Computed values

## La<sub>5</sub>PbSiO<sub>12</sub> (space group C2)
MACE-MPA-0 (machine-learned potential) results
remark: doubtful: the cell and its end members may not have kept one structure
alloy formation enthalpy from the C2/m parent compounds La<sub>5</sub>Pb<sub>2</sub>O<sub>12</sub> and La<sub>5</sub>Si<sub>2</sub>O<sub>12</sub>: -6.808 meV/atom